DFT results

Within HSE06 ΔSCF on r²SCAN geometries, an O atom (neighbours Ga at 1.82 Å (which has 4 O), Zn at 1.89 Å (3 O), In at 2.23 Å (6 O); 2.67 Å from the defect) at an O vacancy (charge 0; the missing O was bonded to 1 Ga and 2 Zn; nearest metals Zn at 1.5 Å, Ga at 1.7 Å, Zn at 1.9 Å, Zn at 3.2 Å and Zn at 3.5 Å) in amorphous InGaZnO4 (cooled at 3 K/ps) (remark: not checked against measurements; a learned potential made the glass) is found to have an oxygen 1s core-level binding energy minus its mean value in the film without defects of -0.23 eV.

Within r2SCAN meta-GGA, K at an interstitial site paired with Si-site C in quartz (silica) (space group P3_221, trigonal) (charge state 0, C1 symmetry) is found to have a d_min(C–O) at the defect of 1.323 Å and a total spin magnetic moment of 1 μB.

Substitutional Ni on the Al site at the [001](110) unstable stacking fault in ruthenium aluminide (RuAl) (space group Pm-3m, cubic) was studied in r2SCAN meta-GGA (remark: this method probably overstates the magnetism), where its m_Ni at the fault-plane nearest site equals 0.91 μB and its local magnetic moment on Ni in the bulk-like region away from the fault equals 0.02 μB.

Within HSE06 ΔSCF on r²SCAN+rVV10 geometries, an Al atom (bonded to 3 C, and to O of the surface) of intact adsorbed AlEt3 on 4H-SiC(0001) surface whose top silicon atoms each carry one chemisorbed OH (adsorbed at a surface density of 1.02 × 10¹⁴ per cm²) (remark: not checked against measurements; an idealized termination) is found to have a XPS chemical shift of Al 2p3/2 relative to aluminum bonded to 3 C in gaseous triethylaluminum (TEA) of -1.95 eV.